Crystal	Space group	Functional	Result
Zr3Al2	P42/mnm	r²SCAN	⟨q_Bader⟩(Zr) 0.83 e; ⟨q_Bader⟩(Al) -1.25 e
hexagonal C18 Ca1	P-62m	r²SCAN+rVV10	⟨q_Bader⟩(Ca) 1.31 e; ⟨q_Bader⟩(C) -0.07 e
monoclinic C3 Gd2 Re2	C2/m	r²SCAN	⟨q_Bader⟩(Gd) 1.59 e; ⟨q_Bader⟩(Re) 0.63 e; ⟨q_Bader⟩(C) -1.48 e
Ti4Ir3Zn	Fmmm	r²SCAN	⟨q_Bader⟩(Ti) 1.44 e; ⟨q_Bader⟩(Ir) -1.80 e; ⟨q_Bader⟩(Zn) -0.37 e
tetragonal Ca1 Sn4 Te5	I4/mmm	r²SCAN+rVV10	⟨q_Bader⟩(Ca) 1.47 e; ⟨q_Bader⟩(Sn) 0.70 e; ⟨q_Bader⟩(Te) -0.85 e
tetragonal Ga2 Ir2 Li2 Ti1 Zn1	P-4m2	r²SCAN	⟨q_Bader⟩(Li) 0.84 e; ⟨q_Bader⟩(Ti) 1.43 e; ⟨q_Bader⟩(Ir) -1.81 e; ⟨q_Bader⟩(Zn) 0.20 e; ⟨q_Bader⟩(Ga) 0.16 e
rhombohedral Al6 Ga12 Mo1	R-3	r²SCAN	⟨q_Bader⟩(Mo) -1.09 e; ⟨q_Bader⟩(Ga) -0.42 e; ⟨q_Bader⟩(Al) 1.03 e
orthorhombic Cu1 S1 Sr1 Te2 Y1	Cmcm	r²SCAN+rVV10	⟨q_Bader⟩(Sr) 1.50 e; ⟨q_Bader⟩(Y) 1.89 e; ⟨q_Bader⟩(Cu) 0.26 e; ⟨q_Bader⟩(Te) -1.17 e; ⟨q_Bader⟩(S) -1.31 e
HfTiB4	Immm	r²SCAN	⟨q_Bader⟩(Hf) 1.70 e; ⟨q_Bader⟩(Ti) 1.52 e; ⟨q_Bader⟩(B) -0.80 e
BaSrTi2N4	P4mm	r²SCAN	⟨q_Bader⟩(Ba) 1.38 e; ⟨q_Bader⟩(Sr) 1.50 e; ⟨q_Bader⟩(Ti) 1.96 e; ⟨q_Bader⟩(N) -1.70 e
monoclinic Pd8 Se1 Sn2	C2/m	r²SCAN	⟨q_Bader⟩(Pd) -0.19 e; ⟨q_Bader⟩(Sn) 0.82 e; ⟨q_Bader⟩(Se) -0.13 e
monoclinic Br3 Cl2 Fr6	C2/m	r²SCAN+rVV10	⟨q_Bader⟩(Fr) 0.77 e; ⟨q_Bader⟩(Br) -0.85 e; ⟨q_Bader⟩(Cl) -0.88 e
orthorhombic H6 K2 Zr1	Ama2	r²SCAN	⟨q_Bader⟩(K) 0.80 e; ⟨q_Bader⟩(Zr) 2.04 e; ⟨q_Bader⟩(H) -0.61 e
Ba3Fe2ScO8	P2/c	r²SCAN+U	⟨q_Bader⟩(Ba) 1.59 e; ⟨q_Bader⟩(Fe) 1.76 e; ⟨q_Bader⟩(Sc) 2.09 e; ⟨q_Bader⟩(O) -1.29 e
orthorhombic Co1 Mn2	Pnma	r²SCAN	⟨q_Bader⟩(Mn) 0.27 e; ⟨q_Bader⟩(Co) -0.54 e
trigonal Br1 Cl1 Pu1	P3m1	r²SCAN+rVV10	⟨q_Bader⟩(Pu) 1.46 e; ⟨q_Bader⟩(Br) -0.70 e; ⟨q_Bader⟩(Cl) -0.76 e
tetragonal Ba1 Ce2 Mn1 S5	I4/mcm	r²SCAN	⟨q_Bader⟩(Ba) 1.53 e; ⟨q_Bader⟩(Ce) 1.86 e; ⟨q_Bader⟩(Mn) 1.17 e; ⟨q_Bader⟩(S) -1.29 e
tetragonal Cu1 La2 N2	I4/mmm	r²SCAN	⟨q_Bader⟩(La) 1.66 e; ⟨q_Bader⟩(Cu) -0.02 e; ⟨q_Bader⟩(N) -1.65 e
CaMn2(P2O7)2	P1	r²SCAN+U	⟨q_Bader⟩(Ca) 1.68 e; ⟨q_Bader⟩(Mn) 1.95 e; ⟨q_Bader⟩(P) 3.89 e; ⟨q_Bader⟩(O) -1.51 e
La7Ge3	P63mc	r²SCAN	⟨q_Bader⟩(La) 0.85 e; ⟨q_Bader⟩(Ge) -1.96 e
orthorhombic Be1 Hf1	Cmcm	r²SCAN	⟨q_Bader⟩(Hf) 0.97 e
cubic Co2 In1 Zr1	Fm-3m	r²SCAN	⟨q_Bader⟩(Co) -0.68 e; ⟨q_Bader⟩(Zr) 1.42 e; ⟨q_Bader⟩(In) -0.05 e
FeNi2Pt	P4/mmm	r²SCAN	⟨q_Bader⟩(Fe) 0.75 e; ⟨q_Bader⟩(Ni) 0.08 e; ⟨q_Bader⟩(Pt) -0.91 e
Y5Ga2Si2	Cmce	r²SCAN	⟨q_Bader⟩(Y) 1.52 e; ⟨q_Bader⟩(Ga) -1.88 e; ⟨q_Bader⟩(Si) -1.93 e
monoclinic C₂H₆N₄NaO₄P	C2/c	r²SCAN+rVV10	⟨q_Bader⟩(Na) 0.89 e; ⟨q_Bader⟩(C) 2.00 e; ⟨q_Bader⟩(P) 3.76 e; ⟨q_Bader⟩(O) -1.43 e; ⟨q_Bader⟩(N) -1.46 e; ⟨q_Bader⟩(H) 0.48 e
tetragonal Co4 Ni1 Zr5	P4/mmm	r²SCAN	⟨q_Bader⟩(Zr) 1.35 e; ⟨q_Bader⟩(Co) -1.34 e; ⟨q_Bader⟩(Ni) -1.41 e
tetragonal Gd1 In1	P4/mmm	r²SCAN	⟨q_Bader⟩(Gd) 1.14 e; ⟨q_Bader⟩(In) -1.14 e
monoclinic N6 Nb1 Y5	C2/m	r²SCAN	⟨q_Bader⟩(Y) 1.88 e; ⟨q_Bader⟩(Nb) 2.11 e; ⟨q_Bader⟩(N) -1.92 e
Zr3Co2Ga3	Cmcm	r²SCAN	⟨q_Bader⟩(Zr) 1.48 e; ⟨q_Bader⟩(Co) -0.99 e; ⟨q_Bader⟩(Ga) -0.83 e
orthorhombic Cl5 K2 N1 Os1	Pnma	r²SCAN	⟨q_Bader⟩(K) 0.88 e; ⟨q_Bader⟩(Os) 1.71 e; ⟨q_Bader⟩(N) -0.50 e; ⟨q_Bader⟩(Cl) -0.60 e
tetragonal Gd1 La1 Tl6	P4/mmm	r²SCAN	⟨q_Bader⟩(La) 1.36 e; ⟨q_Bader⟩(Gd) 1.41 e; ⟨q_Bader⟩(Tl) -0.46 e
monoclinic Pt4 Sc3 Y2	P2₁/c	r²SCAN	⟨q_Bader⟩(Y) 1.76 e; ⟨q_Bader⟩(Sc) 1.60 e; ⟨q_Bader⟩(Pt) -2.08 e